First-principles data

r2SCAN gives monoclinic Gd2WO6 a C11 of 192 GPa, a C12 of 69.9 GPa, a C13 of 94.7 GPa, a C22 of 208 GPa, a C23 of 84.1 GPa and a C33 of 248 GPa.
r2SCAN+rVV10 predicts that C6H6N2OS2 (space group P21) has a C46 of 2.8 GPa.
r2SCAN gives Ca8GaGe2 (space group C2/m) a C46 of -4.4 GPa.
r2SCAN gives V2Rh3Pd (space group Cmmm) a C44 of 137 GPa, a C55 of 161 GPa and a C66 of 154 GPa.
r2SCAN predicts that Ba2MnIr3O12 (space group R-3m) has a C11 of 206 GPa, a C12 of 60.3 GPa, a C13 of 69.6 GPa, a C33 of 276 GPa, a C44 of 70.5 GPa and a C14 of 0.5 GPa.
r2SCAN gives MoFeNi (space group C2/m) a C11 of 329 GPa, a C12 of 194 GPa, a C13 of 122 GPa, a C22 of 345 GPa, a C23 of 124 GPa and a C33 of 409 GPa.
r2SCAN gives SrRhIrAs2 (space group I-4m2) a C11 of 190 GPa, a C12 of 85.9 GPa, a C13 of 59.9 GPa, a C33 of 103 GPa, a C44 of 15.9 GPa and a C66 of 86.3 GPa.
r2SCAN+rVV10 gives C36H44 (space group P-1) a C24 of -0.6 GPa, a C25 of 1.1 GPa, a C26 of 0.9 GPa, a C34 of 1.8 GPa, a C35 of -1.7 GPa and a C36 of -0.2 GPa.
r2SCAN predicts that LaYMn2Si4 (space group Pm) has a C44 of 80.8 GPa, a C55 of 52.2 GPa, a C66 of 71.8 GPa, a C15 of -9.9 GPa, a C25 of 10.1 GPa and a C35 of -11.0 GPa.
r2SCAN predicts that MgTi4Pt5 (space group P4/mmm) has a C11 of 359 GPa, a C12 of 69.1 GPa, a C13 of 138 GPa, a C33 of 300 GPa, a C44 of 107 GPa and a C66 of 52.6 GPa.
r2SCAN+rVV10 gives C12H17NOZn (space group P-1) a C45 of 2.0 GPa, a C46 of -0.1 GPa and a C56 of -0.1 GPa.
r2SCAN gives ScCrMn (space group I212121) a C44 of 64.8 GPa, a C55 of 54.5 GPa and a C66 of 24.4 GPa.